DFT-PBE run on Mg2SnZnO4 in P4/mmm, tetragonal (remark: doubtful: it includes the strain energy of another functional's geometry) finished: alloy formation enthalpy from the Pm-3m parent compounds Mg3ZnO4 and Sn3ZnO4 = 185.5 meV per atom